Computed values

diamond cubic Si (space group Fd-3m), C on Si's site next to interstitial N, charge +1, Cs symmetry, local vibrational mode: the highest of 5, mainly a stretch of Si-N / HSE06 at r2SCAN's lattice / harmonic mode frequency ω (64-site supercell, Brillouin zone sampled at one point): 904 cm-1